{"compound": "NiSi film grown by thermal ALD from successive Ni(CO)4, SiCl4 and H2 exposures, in that order, on Ni/Si-terminated NiSi(111)", "system": "doses: 10 Pa for 2 s then 100 Pa for 10 s then 100 Pa for 10 s, with 5 s purges", "method": "a mean-field microkinetic model on r²SCAN+rVV10//rev-vdW-DF2 (worse than guessing on published processes)", "remark": "this model missed its lab check; growth from the precursor alone may be false; the model has no sink for the precursor's carbon, so any that stays limits growth; no growth of NiSi, with solid C favoured; that may be false, as this functional puts deposition too far uphill", "net areal density of Ni atoms added per cycle at 100 °C [atoms/nm²]": 0.00, "net areal density of Si atoms added per cycle at 100 °C [atoms/nm²]": 0.00}
{"compound": "thermal ALD of NiSi2 on Si-terminated NiSi2(111) from Ni(tmeda)Cl2, then SiH4, then H2", "system": "doses: 10 Pa for 2 s then 100 Pa for 10 s then 100 Pa for 10 s, with 5 s purges, tmeda: tetramethylethylenediamine", "method": "a mean-field microkinetic model on RPBE//rev-vdW-DF2 (worse than guessing on published processes)", "remark": "this model missed its lab check; growth from the precursor alone may be false; the model has no sink for the precursor's carbon, so any that stays limits growth; some by-products' volatility is assumed; the precursor may be bound too weakly, as this method favours another spin; saturation is unsure, as dense layers rebuild the surface; no growth of NiSi2; that may be false, as this functional puts deposition too far uphill", "net areal density of Ni atoms added per cycle at 100 °C [atoms/nm²]": 0.00, "net areal density of Si atoms added per cycle at 100 °C [atoms/nm²]": 0.00, "net areal density of Ni atoms added per cycle at 300 °C [atoms/nm²]": 0.00, "net areal density of Si atoms added per cycle at 300 °C [atoms/nm²]": 0.00}
{"compound": "Ni-terminated Ni2Si(100) surface (δ phase, cell edges b < a < c) dosed with Ni(PF3)4 and then SiH2Cl2 during thermal ALD of Ni2Si", "system": "doses: 10 Pa for 2 s then 100 Pa for 10 s, with 5 s purges", "method": "a mean-field microkinetic model on optB88-vdW//rev-vdW-DF2 (worse than guessing on published processes)", "remark": "this model missed its lab check; growth from the precursor alone may be false; some by-products' volatility is assumed; unlimited, CVD-like growth from an endless supply of gas, off the film's composition; the amount may depend on the film's assumed reach", "net areal density of Ni atoms added per cycle at 200 °C [atoms/nm²]": 1.1, "net areal density of Si atoms added per cycle at 200 °C [atoms/nm²]": 1.5}